First-principles data

Compound & System & Functional & Remark & Result \\
\hline
MeOH adsorbed on Si(111), with one OH on each top Si atom & coverage 0.87 per nm², intact & RPBE-D3//r²SCAN+rVV10 & not checked against measurements; an idealized termination & adsorption energy (negative if bound) -0.69 eV \\
Ru(acac)3 adsorbed on Ru(10-15) precovered with 5.9 CO per nm² & 1.69 nm² cell, acac: acetylacetonate & optB88-vdW//rev-vdW-DF2 & the same calculation in rev-vdW-DF2 missed its lab check on clean surfaces & adsorption energy E_ads (negative = bound) -4.06 eV; adsorption energy relative to that on the clean surface (positive = destabilized) 1.56 eV \\